First-principles data

At the hybrid DFT (HSE06) level, Pd on the Ti site in antiferrodistortive STO (charge -1, spin 1/2, about C1 symmetry, nucleus: Pd with 6 O at 1.99 to 2.13 Å, part of the defect and with the most spin) (remark: transition-metal guests' couplings missed their lab check; some of the distortion may be the host's own; the orbital term is left out, and may be large) shows a b(¹⁰⁵Pd) [A∥ = a + 2b] of -39.1 MHz.
According to hybrid DFT (HSE06), Pd on the Ti site in rutile titanium dioxide (charge +2, spin 1, about Cs symmetry, nucleus: Pd with 6 O at 1.94 to 1.97 Å, part of the defect, 1.94 Å from the atom with the most spin) (remark: transition-metal guests' couplings missed their lab check; a lower, rearranged state exists; the orbital term is left out, and may be large) has a b(¹⁰⁵Pd) [A∥ = a + 2b] of -2.96 MHz.